r²SCAN+rVV10 predicts that a surface Ir atom (bonded to 9 Ir, and to Co of the adsorbate; 1.2 Å below the adsorbate-free surface's top heavy atom) beside intact adsorbed CoCp(CO)2 on (2×2)-O_fcc/Ir(111) at θ_O = 0.25 (surface coverage 0.98 nm⁻²) (remark: at best metastable, as a reacted form is lower; a bond of the surface opens) has a smallest bond length d(Ir–Ir) of 2.66 Å, an Ir-Ir bond length (max) of 2.76 Å and a substrate–adsorbate bond distance d(Ir–Co) of 2.71 Å.